Simulation summary

HSE06 hybrid DFT gives tetragonal InVBr$_2$F (P4/mmm) a calculated smallest direct gap of 1.61 eV.

r²SCAN+rVV10 shifted to the HSE06 gap predicts that orthorhombic RbTl$_4$Br$_2$Cl$_3$ (Immm) has a static refractive index n(0) of 2.03, a high-frequency dielectric constant ε$_∞$ of 4.13, a n at 589 nm of 2.12, a long-wavelength Δn of 0.026, a birefringence at 589 nm of 0.037 and a ν$_d$ of 15.

r2SCAN meta-GGA gives orthorhombic Mg(NO$_3$)$_2$ (Pca2$_1$) a mean net atomic charge of Mg from Bader analysis of 1.79 e, a mean net atomic charge of N from Bader analysis of 0.94 e and a mean net atomic charge of O from Bader analysis of -0.61 e.

r2SCAN meta-GGA gives orthorhombic Ca$_3$Zn$_2$Sn$_3$ (Cmcm) a product of resistivity and electron mean free path along the least favourable axis of 120 ×10⁻¹⁶ Ω m².

r²SCAN+rVV10 shifted to the HSE06 gap gives monoclinic Bi$_2$MnTe$_4$ (C2/m) a RI (λ = 589 nm, ⊥ ab plane) of 4.77, a refractive index along the a axis at 589 nm of 5.90 and a b-axis refractive index at 589 nm of 6.11.

r2SCAN meta-GGA gives tetragonal BaRh$_2$Sn$_2$ (I4/mmm) an interband part of Im ε(ω) at a photon energy of 3 eV of 7.7 and an interband part of Im ε(ω) at a photon energy of 5 eV of 5.2.

r2SCAN meta-GGA gives triclinic La$_{12}$SnGe$_4$S$_{28}$ (P1) a V/N of 24.4 Å³ per atom.

r2SCAN meta-GGA predicts that tetragonal Fe$_6$CoIr (P4/mmm) has a bare Drude plasma energy of 5.27 eV, an energy of the lowest plasmon mode of 15.97 eV, a −ε′/ε″ (633 nm) of 0.16, an opaque-surface solar absorptance α$_{sol}$ of 37 %, a visible light transmittance of a 10 nm film of 21 % and a width of the hyperbolic region of 0.00 eV.

r2SCAN meta-GGA gives tetragonal ordered Ta$_{0.5}$Nb$_{0.5}$Al$_3$ (P4/mmm) a real part ε$_1$ of the complex permittivity for 633 nm light of 20 and an Im(ε) at 633 nm of 32.

r2SCAN meta-GGA gives CaSbO(AsO4) (P212121) a magnitude of C$_Q$(Sb) of 714 MHz, a highest-frequency Sb NQR line of 212 MHz, an arsenic electric field gradient (V$_{zz}$) of -6.57 ×10²¹ V/m², an arsenic electric field gradient (EFG) asymmetry parameter of 0.83, a magnitude of C$_Q$(As) of 49.4 MHz and a highest-frequency As NQR line of 27.4 MHz.

r2SCAN meta-GGA gives rhombohedral Sc$_4$Pd$_2$CuAg (R-3m) an interband part of Im ε(ω) at a photon energy of 3 eV of 6.9 and an interband part of Im ε(ω) at a photon energy of 5 eV of 9.6.

r2SCAN meta-GGA gives hexagonal Y$_3$RhPd$_2$Sn$_3$ (P-62m) a V/N of 21.4 Å³ per atom.

r2SCAN meta-GGA gives SmAg2Ge2 (I4/mmm) an interband part of Im ε(ω) at a photon energy of 0.5 eV of 28, an interband part of Im ε(ω) at a photon energy of 0.75 eV of 34, an interband part of Im ε(ω) at a photon energy of 1 eV of 42, an interband part of Im ε(ω) at a photon energy of 1.25 eV of 28, an interband part of Im ε(ω) at a photon energy of 1.5 eV of 20 and an interband part of Im ε(ω) at a photon energy of 2 eV of 13.

r²SCAN+U predicts that triclinic Ba$_2$Mn$_2$TiSi$_2$O$_9$(PO$_4$) (P-1) has a G-modulus of 39.9 GPa, a tensile modulus of 103 GPa, a Poisson coefficient of 0.29, a density of 4.33 g/cm^3, a bulk modulus B of 70.7 GPa and a universal elastic anisotropy index of 1.5.

r2SCAN meta-GGA predicts that monoclinic Rb$_2$AgYF$_6$ (P2$_1$/c) has a formation energy of -3.19 eV/atom.

r2SCAN meta-GGA predicts that tetragonal HfPd$_6$Al (P4/mmm) has a G-modulus of 63.0 GPa, a tensile modulus of 170 GPa, a Poisson coefficient of 0.35, a density of 11.5 g/cm^3, a bulk modulus B of 187 GPa and a universal elastic anisotropy index of 2.5.